Simulation summary

* CoNi4 (001) [C2/m, No. 12], t_film = 15.7 Å: PBEsol average nearest-neighbor distance 2.410 Å, separation of the film's two opposite outermost atomic planes 14.42 Å, smallest interatomic separation 2.363 Å
* sillimanite (Al2SiO5) [Pnma], P substituting for O (next to 1 Si), 1 in 20: r2SCAN lattice parameter a 7.779 Å, b 5.824 Å, length of lattice vector c 7.697 Å, mean dopant–nearest-neighbour distance 2.090 Å, per-atom volume change ΔV/V0 5.073 %
* TiNiSi4 [R-3m, No. 166], cobalt dopant on a nickel site, 1/4 substitution: PBE (remark: doubtful: it includes the strain energy of another functional's geometry) substitution energy E_sub -0.47 eV
* Na2PS3 (110) [C2/m, No. 12], t_film = 5.6 Å: LAK (remark: doubtful: it includes the strain energy of another functional's geometry) specific surface energy 0.24 J/m2